DFT results

Compound	Space group	System	Functional	Remark	Thermopower at 300 K for a doping level of 1e+18 cm⁻³ [μV/K]	Thermopower at 300 K for a doping level of 1e+19 cm⁻³ [μV/K]	Thermopower at 300 K for a doping level of 1e+20 cm⁻³ [μV/K]	Thermopower at 300 K for a doping level of 1e+21 cm⁻³ [μV/K]
orthorhombic silver sulphide	Cmcm, #63	hole transport	r²SCAN with spin–orbit coupling	-	622	424	231	83
monoclinic TlCu3Se2	C2/m, #12	n-type carriers	r²SCAN with spin–orbit coupling	The undoped crystal's own electrons and holes change the coefficient by 10 μV/K or more up to 10¹⁸ per cm³ at 300 K, up to 10²⁰ at 600 K and up to 10²⁰ at 900 K, and the second set's often at heavier doping and lower temperature too. Those values hang on the gap, and on giving electrons and holes the same relaxation time. r2SCAN usually makes a gap too narrow. HSE06 gives these bands a gap of 0.62 eV	-203	-252	-118	-38
orthorhombic Cu3VTe2S2	Cmm2, #35	n-type carriers	r²SCAN with spin–orbit coupling	The undoped crystal's own electrons and holes change the coefficient by 10 μV/K or more up to 10¹⁸ per cm³ at 600 K and up to 10²⁰ at 900 K, and the second set's often at heavier doping and lower temperature too. Those values, of which some even have their sign reversed, hang on the gap, and on giving electrons and holes the same relaxation time. r2SCAN usually makes a gap too narrow	-628	-432	-251	-116
monoclinic Al2Si2O7	C2/m, #12	hole transport	r²SCAN with spin–orbit coupling	-	781	583	386	197
tetragonal Yb4As2O	I4/mmm, #139	n-type carriers	r²SCAN with spin–orbit coupling	The undoped crystal's own electrons and holes change the coefficient by 10 μV/K or more up to 10²⁰ per cm³ at 300 K, up to 10²¹ at 600 K and up to 10²¹ at 900 K, and the second set's often at heavier doping and lower temperature too. Those values hang on the overlap, and on giving electrons and holes the same relaxation time. r2SCAN can close a real gap	-104	-103	-102	-71
trigonal praseodymium oxysulfide	P-3m1, #164	n-type carriers	r²SCAN with spin–orbit coupling	-	-500	-304	-129	-33
orthorhombic Cs2Pd3Se4	Fmmm, #69	n-type carriers	HSE06 with spin–orbit coupling	-	-622	-425	-238	-79
Bi3InTa4O16	P1	electrons	HSE06 with spin–orbit coupling	-	-631	-433	-239	-68